formula	space group	case	theory	outward displacement of the outermost H atoms relative to the slab centre [angstrom]
C12H10O2PbS2	P21/c	(101) surface, ending in H over half a plane of H4C2O2, 2 C and H	r2SCAN+rVV10	0.32